DFT results

formula, space group, case, functional, remark, result
ordered Cd0.5Mg0.5S, R3m, (0001) in-plane biaxial strain of +1%, SevenNet-0 (machine-learned potential), -, volume per atom 24.9 Å^3/atom
In3As2Sb, Cm, "Cm ordering, 50% unlike pairs", PET-OMAD-S (machine-learned potential), -, bulk modulus K 48 GPa
Sc2GeHfO6, R-3, at p = 3 GPa, HSE, -, computed VBM–CBM gap 3.67 eV
ordered Hf0.75Zr0.25O2, P-42m, -, r2SCAN+SOC, -, "computed direct gap Eg,dir 5.084 eV"
NbW3C4, Imm2, -, GGA-PBEsol, -, density of electronic states g(E) within roughly 0.2 eV on either side of the Fermi level 0.392 states/eV per atom
CaGa2P2, P63/mmc, -, PET-OMAD-S (machine-learned potential), -, GH 45.81 GPa; Young's modulus E in the Hill approximation 111.8 GPa; elastic stiffness constant C11 135.1 GPa; elastic stiffness constant C12 39.43 GPa; elastic stiffness constant C13 33.59 GPa; elastic stiffness constant C33 117.0 GPa
Zn3InAlO6, R3m, -, GGA-PBE, -, E_form -1.82 eV per atom
PtSiCSn, P3m1, -, r²SCAN, doubtful: it includes the strain energy of another functional's geometry, E_form 0.08 eV per atom
ordered MoS0.5Se1.5, -, nanosheet, r²SCAN, -, "computed direct gap Eg,dir 1.718 eV"
Ni3Cu5, Cm, -, MACE-MPA-0 (machine-learned potential), -, GH 60.93 GPa; Young's modulus E in the Hill approximation 161.0 GPa
CsNaPb2Cl6, P4/mmm, -, WC, -, electron band mass 0.27 mₑ
SnSi4C5, I-4m2, +5.4% shear strain between [100] and [001], GGA-PBE, -, electron band mass 0.30 mₑ